Within ωB97M-V//ωB97X-D3(BJ), the As(SH)⁻ + SH dissociation channel of gas-phase As(SH)2⁻ (remark: not checked against measurements) is found to have a ΔE of dissociation at 0 K of 2.97 eV.
CH3N adsorbed on Ru(10-11) was studied in r2SCAN+rVV10//rev-vdW-DF2 (remark: the same calculation in rev-vdW-DF2 missed its lab check), where its formation energy referenced to gas-phase CH4, NH3 and H2 equals -0.24 eV.